Calculated properties

Cu3Au-type Ir3Sc; DFT-r2SCAN; bulk modulus K: 264 GPa
Ge2Mg4NiPd in No. 187; PET-OMat-S (machine-learned potential); bulk modulus K: 75 GPa
Bi2GaIn2P in No. 119; MACE-MPA-0 (machine-learned potential); bulk modulus K: 44 GPa
C6H9AlF3NO in No. 14; r²SCAN+D3(BJ); bulk modulus K: 13 GPa
Se4V2Zr in No. 8; MACE-MPA-0 (machine-learned potential); bulk modulus K: 58 GPa
Al4CoPtRu2 in No. 99; SevenNet-0 (machine-learned potential); bulk modulus K: 197 GPa
AuFe4Ti5 in No. 123; SevenNet-0 (machine-learned potential); bulk modulus K: 150 GPa
CoGeIrMn in No. 216; HSE12s; bulk modulus K: 163 GPa
Na3BrI2 in Imm2; DFT-PBEsol; bulk modulus K: 12 GPa
Ag2PdY3 in No. 123; DFT-r2SCAN; bulk modulus K: 79 GPa
Ti7W5 in Cmmm; PET-OMat-S (machine-learned potential); bulk modulus K: 153 GPa
La2Ir3PdSi4 in P-4m2; SevenNet-0 (machine-learned potential); bulk modulus K: 146 GPa
Bi2OSSr5 in No. 123; DFT-HSE06; bulk modulus K: 42 GPa
BaCu5MgP2 in No. 123; MACE-MPA-0 (machine-learned potential); bulk modulus K: 68 GPa
Mo4Ta3 in No. 139; PET-OMat-S (machine-learned potential); bulk modulus K: 228 GPa
N4NbTi4 in No. 87; DFT-HSE06; bulk modulus K: 279 GPa